Simulation summary

Compound & Case & Method & Remark & Ru-H bond distance [Å] & Length of the shortest ruthenium–ruthenium bond [Å] & Longest Ru–Ru bond [Å] \\
\hline
bare Ru(0001) & surface Ru atom (bonded to H and 9 Ru; level with the adsorbate-free surface's top heavy atom) beside the adsorbed product of the step SiMe3(NMe2) → SiMe3* + NMe2*, coverage 0.99 per nm² & r2SCAN+rVV10 & the product may have lower forms & 2.06 & 2.54 & 2.72 \\